Computed values

With LAK on r2SCAN geometries, we obtain for an In atom (neighbours O at 2.12, 2.13, 2.14 and 2.14 Å; H at 1.87 Å; nearest metal In at 3.13 Å; 1.87 Å from the defect) at interstitial H (charge -1; as H on metal; nearest metals In at 1.9 Å, In at 2.0 Å, Zn at 2.5 Å, Zn at 2.8 Å and In at 3.0 Å) in amorphous In-Zn oxide (In:Zn = 2:1) (remark: such values missed their lab check, which had only other elements; a learned potential made the glass; usually not the lowest form at this charge) a C_Q(¹¹⁵In) of 165 MHz and an electric-field-gradient (EFG) asymmetry η of 0.81.
With r²SCAN, we obtain for an In atom (bonded to 6 O; to 5 O without the defect; 3.65 Å from the defect) at an O vacancy with one H 2.1 Å away (charge -1; as H on metal; the missing O was bonded to 3 Ga; the metals nearest to the vacant site are Ga at 1.7 Å, In at 1.7 Å, Ga at 2.7 Å, Ga at 3.3 Å and Ga at 3.4 Å) in a-In-Ga-O (cation ratio In:Ga = 1:1) (remark: such values missed their lab check, which had only other elements; a learned potential made the glass; metals trap two of the electrons, and in HSE06 such forms are almost never as stable as charge +1; includes a lasting rearrangement of the glass) a C_Q(¹¹⁵In) of 155 MHz and an electric-field-gradient (EFG) asymmetry η of 0.68.